Task: estimate the DFT-r2SCAN result for a (001)-oriented ζ-Fe2N-type tungsten hemicarbide surface (7.8 Å film).
Answer: average DOS within approximately ±0.2 eV of the Fermi level 0.562 states/eV per atom

Task: estimate the DFT-PBEsol result for a thin (111)-oriented layer of Mo (molybdenum) (about 10 Å thick).
Answer: average DOS within approximately ±0.2 eV of the Fermi level 0.744 states/eV per atom

Task: estimate the DFT-PBE result for a thin (010)-oriented layer of ordered NiGe0.5Si0.5 (about 12 Å thick (on the ordered crystal's own axes)).
Answer: average DOS within approximately ±0.2 eV of the Fermi level 0.515 states/eV per atom

Q: What does DFT-PBE give for NbVC2 (#166)?
A: The average DOS within approximately ±0.2 eV of the Fermi level is 0.450 states/eV per atom and the ⟨vF⟩ is 4.683 10⁵ m/s.

Q: What does PBE+D4 give for a (0001)-oriented covellite copper(II) sulphide surface (#194) (13.5 Å film)?
A: The average DOS within approximately ±0.2 eV of the Fermi level is 0.225 states/eV per atom.

Task: estimate the DFT (LDA) result for PdPtGeSi (#31).
Answer: average DOS within approximately ±0.2 eV of the Fermi level 0.248 states/eV per atom

Task: estimate the PBE+D3(BJ) result for TiZrNTe2 (R3m).
Answer: average DOS within approximately ±0.2 eV of the Fermi level 0.400 states/eV per atom, modulus of rigidity (Hill average) 23.80 GPa, modulus of elasticity (Hill average) 63.47 GPa, stiffness matrix element C11 150.0 GPa, stiffness matrix element C12 87.13 GPa and stiffness matrix element C13 23.08 GPa

Q: What does DFT-PBE give for the (11-20) surface of TaSiC2 (R3m) (9.6 Å film)?
A: The average DOS within approximately ±0.2 eV of the Fermi level is 0.241 states/eV per atom.

Q: What does DFT-PBE give for a (11-20)-oriented CuCo surface (#187) (3.7 Å film)?
A: The average DOS within approximately ±0.2 eV of the Fermi level is 1.024 states/eV per atom, the spin polarisation of the electronic states near the Fermi level is -61.33 % and the largest atomic spin magnetic moment is 1.947 Bohr magnetons.

Task: estimate the WC result for a (100)-oriented surface of WAs2 (tungsten diarsenide) (#12) (4.0 Å film).
Answer: average DOS within approximately ±0.2 eV of the Fermi level 0.594 states/eV per atom

Task: estimate the DFT-r2SCAN result for Co2SrAs2 (#139).
Answer: average DOS within approximately ±0.2 eV of the Fermi level 0.548 states/eV per atom, spin polarisation of the electronic states near the Fermi level 21.47 % and largest atomic spin magnetic moment 0.632 Bohr magnetons

Task: estimate the DFT-PBE result for a thin (001)-oriented layer of InP (indium monophosphide) (about 14 Å thick, with B for the outermost In) (remark: doubtful).
Answer: average DOS within approximately ±0.2 eV of the Fermi level 0.445 states/eV per atom

Task: estimate the PBE+D3(BJ) result for a (001)-oriented CuSr2O4 surface (#139) (18.6 Å film) (remark: doubtful).
Answer: average DOS within approximately ±0.2 eV of the Fermi level 0.411 states/eV per atom

Q: What does DFT-PBEsol give for Al2CuCo (#123)?
A: The average DOS within approximately ±0.2 eV of the Fermi level is 0.437 states/eV per atom, the ⟨vF⟩ is 5.047 10⁵ m/s, the spin polarisation of the electronic states near the Fermi level is 2.99 %, the modulus of rigidity (Hill average) is 71.13 GPa, the modulus of elasticity (Hill average) is 184.3 GPa and the stiffness matrix element C11 is 205.3 GPa.

Q: What does DFT-PBEsol give for a (100)-oriented SnSrP surface (#129) (10.8 Å film)?
A: The average DOS within approximately ±0.2 eV of the Fermi level is 0.331 states/eV per atom.

Task: estimate the vdW-DF-cx result for a (0001) film of Ti (about 12 Å thick).
Answer: average DOS within approximately ±0.2 eV of the Fermi level 1.430 states/eV per atom

Q: What does DFT-PBE give for a (10-10)-oriented AgCo surface (#166) (5.5 Å film)?
A: The average DOS within approximately ±0.2 eV of the Fermi level is 1.243 states/eV per atom, the spin polarisation of the electronic states near the Fermi level is -73.28 % and the largest atomic spin magnetic moment is 1.834 Bohr magnetons.

Q: What does DFT-PBE give for a (001)-oriented Sn4Ge3 surface (#12) (6.2 Å film) (remark: doubtful)?
A: The average DOS within approximately ±0.2 eV of the Fermi level is 0.353 states/eV per atom.

Q: What does RPBE give for the (010) surface of WSiGe (Cmmm) (11.9 Å film)?
A: The average DOS within approximately ±0.2 eV of the Fermi level is 0.434 states/eV per atom.

Q: What does DFT-PBE give for the (10-10) surface of Hf2TiN3 (P-3m1) (10.9 Å film)?
A: The average DOS within approximately ±0.2 eV of the Fermi level is 0.380 states/eV per atom.

Task: estimate the DFT (LDA) result for AlB2-type vanadium diboride (#191).
Answer: average DOS within approximately ±0.2 eV of the Fermi level 0.415 states/eV per atom and ⟨vF⟩ 4.849 10⁵ m/s

Q: What does DFT-PBE give for a (11-20)-oriented AlCuNi surface (#156) (5.3 Å film)?
A: The average DOS within approximately ±0.2 eV of the Fermi level is 0.539 states/eV per atom.

Task: estimate the r2SCAN+rVV10 result for a (110)-oriented WTa2 surface (#123) (4.6 Å film).
Answer: average DOS within approximately ±0.2 eV of the Fermi level 1.056 states/eV per atom

Q: What does DFT (LDA) give for a (110)-oriented PtSc2Li surface (#225) (4.6 Å film)?
A: The average DOS within approximately ±0.2 eV of the Fermi level is 1.376 states/eV per atom.